{"formula": "BaIrSO", "sg": "P21/m", "xc": "r2SCAN", "remark": "doubtful: the cell and its end members may not have kept one structure", "energy relative to the composition-weighted average of BaIrO2 and BaIrS2 in their Cmcm forms [meV per atom]": 59.97}